| compound | symmetry | method | result |
|---|---|---|---|
| Mn1 Pt2 Ti1 | P4/mmm, #123 | DFT (r2SCAN) | plasma frequency 4.08 eV; rms Fermi velocity 3.48 ×10⁵ m/s; resistivity times mean free path 13.2 ×10⁻¹⁶ Ω m²; lowest plasma frequency 3.75 eV; highest plasma frequency 4.67 eV; resistivity times mean free path along best axis 11.5 ×10⁻¹⁶ Ω m² |
| SrHgSiS4 | Ama2 | hybrid DFT (HSE06) | theoretical least direct gap 3.33 eV; theoretical band gap with spin-orbit coupling 2.93 eV; theoretical least direct gap with spin-orbit coupling 3.31 eV |
| V4GeSiC2 | P-6m2 | DFT (r2SCAN) | interband ε2 (0.5 eV) 38; interband ε2 (0.75 eV) 37; interband ε2 (1 eV) 28; interband ε2 (1.25 eV) 47; interband ε2 (1.5 eV) 25; interband ε2 (2 eV) 19 |
| Co3 La14 Pt6 | P3m1, #156 | DFT (r2SCAN) | states at Fermi level with spin-orbit coupling 0.91 per eV per atom; cohesive energy with spin-orbit coupling 4.96 eV/atom |
| Pt2AuSi4 | R-3m | DFT (r2SCAN) | mean Bader charge (Pt) -1.84 e; mean Bader charge (Au) -0.47 e; mean Bader charge (Si) 1.04 e |
| Cl6 Sr1 Tc1 | R$\bar{3}$, #148 | r2SCAN+rVV10 | electron mass (in the ab plane) 6.5 m_e; electron mass (along c) 5.3 m_e |
| Cr1 O7 P2 Tl1 | P2$_1$/c, #14 | r2SCAN+U | shear modulus 47.5 GPa; Young's modulus 116 GPa; Poisson ratio 0.22; density 4.86 g/cm³; hydrostatic bulk modulus 68.1 GPa; universal anisotropy index 0.64 |
| Ga5 Ta2 | P4/mbm, #127 | DFT (r2SCAN) | states at the Fermi level per eV per atom of its element (Ta 5d) 0.53; states at the Fermi level per eV per atom of its element (Ga 4s) 0.038; states at the Fermi level per eV per atom of its element (Ga 4p) 0.20 |